formula & system & functional & remark & electromechanical coupling kt² [%] \\
\hline
wurtzite AlN with Sc on 50% of the cation sites, with the dopants confined to every second basal plane & stress-free, Al24Sc24N48 cell & LDA & the same calculation in r2SCAN+rVV10 missed its lab check; functionals disagree widely & 22.6 \\
hexagonal wurtzite Al$_{0.67}$Sc$_{0.33}$N with a cation-site Ca fraction of 4.17% and an anion-site O fraction of 4.17% & stress-free, one quasi-random Al30Sc16Ca2N46O2 cell & r²SCAN+rVV10 & this method missed its lab check & 26.5 \\
wurtzite AlN doped with 16.7% In on the cation sites & (0001) film at +3% biaxial strain, one quasi-random Al40In8N48 cell & LDA & the same calculation in r2SCAN+rVV10 missed its lab check & 13.8 \\
wurtzite GaN co-doped with Ca (12.5% of cation sites) and Zr (12.5% of cation sites) & stress-free, one quasi-random Ga36Ca6Zr6N48 cell & r²SCAN+rVV10 & not checked against measurements & 6.9 \\
wurtzite GaN with Lu on 8.33% of the cation sites & (0001) film at -2% biaxial strain, one quasi-random Ga44Lu4N48 cell & GGA-PBEsol & not checked against measurements & 1.0 \\
wurtzite AlN co-doped with Ga (16.7% of cation sites) and Y (16.7% of cation sites) & stress-free, one quasi-random Al32Ga8Y8N48 cell & GGA-PBEsol & the same calculation in r2SCAN+rVV10 missed its lab check & 9.5 \\
wurtzite GaN with Be on 12.5% of the cation sites and Ti on 12.5% of the cation sites & stress-free, one quasi-random Ga36Be6Ti6N48 cell & LDA & not checked against measurements & 3.5 \\
wurtzite ZnO doped with 16.7% Ca on the cation sites & stress-free, one quasi-random Zn40Ca8O48 cell & r²SCAN+rVV10 & not checked against measurements & 16.8 \\
wurtzite GaN co-doped with Sr (4.17% of cation sites) and Zr (4.17% of cation sites) & stress-free, one quasi-random Ga44Sr2Zr2N48 cell & HSE & not checked against measurements & 2.6 \\
wurtzite GaN co-doped with Zn (4.17% of cation sites) and Nb (2.08% of cation sites) & stress-free, one quasi-random Ga45Zn2NbN48 cell & HSE & not checked against measurements & 1.7 \\
wurtzite Ga$_{0.75}$Sc$_{0.25}$N doped with 33.3% Al on the cation sites & stress-free, one quasi-random Ga20Al16Sc12N48 cell & HSE & not checked against measurements & 10.3 \\
wurtzite AlN with Zn on 6.25% of the cation sites and compensating vacancies on 2.08% of the N sites & stress-free, one quasi-random Al45Zn3N47 cell & r²SCAN & the same calculation in r2SCAN+rVV10 missed its lab check & 7.1 \\
wurtzite AlN with Ca on 8.33% of the cation sites and O on 8.33% of the anion sites & stress-free, one quasi-random Al44Ca4N44O4 cell & GGA-PBEsol & the same calculation in r2SCAN+rVV10 missed its lab check & 10.1 \\
wurtzite ZnO with Ca on 8.33% of the cation sites & (0001) film at -2% biaxial strain, one quasi-random Zn44Ca4O48 cell & LDA & not checked against measurements & 5.9 \\
wurtzite Al$_{0.67}$Sc$_{0.33}$N doped with 16.7% Y on the cation sites & stress-free, one quasi-random Al24Sc16Y8N48 cell & GGA-PBEsol & the same calculation in r2SCAN+rVV10 missed its lab check & 31.4 \\
wz-AlN alloyed with As at an anion fraction of 8.33% & stress-free, Al48N44As4 cell & HSE & the same calculation in r2SCAN+rVV10 missed its lab check & 5.4 \\
wurtzite Al$_{0.67}$Sc$_{0.33}$N:Ti with 18.8% cation-site substitution and 6.25% of cation sites vacant for charge compensation & stress-free, one quasi-random Al20Sc16Ti9N48 cell & r²SCAN & the same calculation in r2SCAN+rVV10 missed its lab check & 46.5 \\
wurtzite GaN co-doped with Zn (8.33% of cation sites) and Si (8.33% of cation sites) & (0001) film at 0% biaxial strain, one quasi-random Ga40Zn4Si4N48 cell & r²SCAN+rVV10 & not checked against measurements & 1.4 \\
wurtzite AlN co-doped with Mg (8.33% of cation sites) and Si (8.33% of cation sites) & (0001) film at +2% biaxial strain, one quasi-random Al40Mg4Si4N48 cell & GGA-PBEsol & the same calculation in r2SCAN+rVV10 missed its lab check & 13.6 \\
wurtzite Zn$_{0.67}$Mg$_{0.33}$O:Y with 12.5% cation-site substitution and 6.25% of cation sites vacant for charge compensation & stress-free, one quasi-random Zn23Mg16Y6O48 cell & r²SCAN+rVV10 & not checked against measurements & 14.6 \\
wurtzite AlN co-doped with Ga (12.5% of cation sites) and Y (12.5% of cation sites) & stress-free, one quasi-random Al36Ga6Y6N48 cell & r²SCAN & the same calculation in r2SCAN+rVV10 missed its lab check & 8.0 \\
wurtzite AlN with Ca on 16.7% of the cation sites and Ti on 16.7% of the cation sites & (0001) film at +2% biaxial strain, one quasi-random Al32Ca8Ti8N48 cell & r²SCAN & the same calculation in r2SCAN+rVV10 missed its lab check & 12.2 \\
hexagonal wurtzite ZnO & (0001) film at 0% biaxial strain & LDA & not checked against measurements & 7.5 \\
wurtzite Al0.67Sc0.33N with Ge on 12.5% of the cation sites and compensating vacancies on 4.17% of the cation sites & stress-free, one quasi-random Al24Sc16Ge6N48 cell & r²SCAN & the same calculation in r2SCAN+rVV10 missed its lab check & 16.5 \\